Sn(SH)I in C2/m | r²SCAN+rVV10 | Vzz(S) 11.0 ×10²¹ V/m² | ηQ(S) 0.46 | S quadrupolar coupling constant CQ (absolute value) 18.5 MHz | highest NQR transition frequency for S 9.59 MHz | Vzz(I) 30.0 ×10²¹ V/m² | ηQ(I) 0.34
SrCaGe in P-62m | r²SCAN | elastic shear modulus 26.3 GPa | modulus of elasticity 63.6 GPa | Poisson ratio (ν) 0.21 | volumetric mass density 3.62 g/cc | inverse volume compressibility 36.3 GPa | universal anisotropy factor AU 0.12
Y8P3Te3S in R-3m | r²SCAN+rVV10 | atomic volume 26.3 Å^3/atom
Ca9Sb3N2 in P-3m1 | r²SCAN+rVV10 | bare conduction-electron plasma energy Ep 2.24 eV | minimum unscreened plasma energy over polarizations 2.09 eV | lowest plasmon energy 12.46 eV | solar absorptance at zero transmittance 71 % | fraction of daylight transmitted by a 10-nm-thick film 75 % | width of the hyperbolic frequency range 0.00 eV